DFT results

According to DFT-r2SCAN, HfNiAl₂ [Cmcm, No. 63] has a modulus of the nickel nuclear quadrupole coupling e²Qq/h of 15.0 MHz, a max. NQR freq. (Ni) of 7.70 MHz, an electric field gradient (EFG) V_zz at aluminum nuclei of 1.46 ×10²¹ V/m², an EFG asymmetry parameter η at the Al site of 0.02, a modulus of the aluminum nuclear quadrupole coupling e²Qq/h of 5.18 MHz and a max. NQR freq. (Al) of 1.55 MHz.
According to DFT-r2SCAN, Pd4SbAs [Cmc21] has a modulus of the arsenic nuclear quadrupole coupling e²Qq/h of 35.8 MHz and a max. NQR freq. (As) of 20.5 MHz.
According to r2SCAN+rVV10, KAsSeS [Cc, No. 9] has a modulus of the arsenic nuclear quadrupole coupling e²Qq/h of 160 MHz, a max. NQR freq. (As) of 81.5 MHz, an electric field gradient (EFG) V_zz at selenium nuclei of -39.9 ×10²¹ V/m², an EFG asymmetry parameter η at the Se site of 0.51, an electric field gradient (EFG) V_zz at sulfur nuclei of 17.7 ×10²¹ V/m² and an EFG asymmetry parameter η at the S site of 0.07.
At the r2SCAN+rVV10 level, Rb₂Cu₂MnTe₄ [C2/m, No. 12] shows a modulus of the copper nuclear quadrupole coupling e²Qq/h of 8.40 MHz, a max. NQR freq. (Cu) of 4.30 MHz, an electric field gradient (EFG) V_zz at manganese nuclei of -3.03 ×10²¹ V/m², an EFG asymmetry parameter η at the Mn site of 0.80, a modulus of the manganese nuclear quadrupole coupling e²Qq/h of 24.2 MHz and a max. NQR freq. (Mn) of 6.60 MHz.
According to DFT-r2SCAN, Sr₂NiPdIn₄ [Amm2, No. 38] has a modulus of the palladium nuclear quadrupole coupling e²Qq/h of 120 MHz and a max. NQR freq. (Pd) of 35.8 MHz.
At the DFT-r2SCAN level, Sr₂Ni₃N₂ [Cmce, No. 64] shows a modulus of the nitrogen nuclear quadrupole coupling e²Qq/h of 1.00 MHz and a max. NQR freq. (N) of 0.947 MHz.
According to DFT-r2SCAN, La₃Ir₃Sb₄ [I-43d, No. 220] has a modulus of the antimony nuclear quadrupole coupling e²Qq/h of 107 MHz and a max. NQR freq. (Sb) of 32.1 MHz.
At the DFT-r2SCAN level, V₈CrAl₂ [C2/m, No. 12] shows a modulus of the aluminum nuclear quadrupole coupling e²Qq/h of 6.32 MHz and a max. NQR freq. (Al) of 1.89 MHz.